rev-vdW-DF2 predicts that the band of the torsion of OH bonded to Si (one mode per cell) at the reacting site after the step O-HfCl3* + glycol → O-HfCl2(OCH2CH2OH)* + HCl (earlier: HfCl4 binds at O-H and loses Cl as HCl) on α-cristobalite SiO2(101) slab bearing 4.9 single silanols (≡Si-OH) per square nanometer of surface (supercell cross-section 1.6 nm²) (remark: such values missed their lab check in r2SCAN+rVV10; the product may have lower forms) has a harmonic frequency of 836 1/cm.